[r2SCAN+rVV10] Ta2N(0001) deposited on Na2Se(111) (remark: this method failed a lab check: work of separation): work of separation = 0.737 J/m²
[r2SCAN+rVV10] TeO3(0001) deposited on rhombohedral Al2O3(0001), lattice match 2: work of separation = 3.32 J/m², shortest distance across = 1.78 Å, interface dipole = 0.320 eV
[r2SCAN+rVV10] P63/mmc TaS2(0001) on P-6m2 NbN(10-10), fit 2: work of separation = 0.524 J/m², shortest distance across = 3.05 Å, contact potential = 0.533 eV
[r2SCAN+rVV10] RbBr(100) deposited on Ba2ZrS4(001), lattice match 2: work of separation = 0.394 J/m², shortest distance across = 3.12 Å, interface dipole = -0.697 eV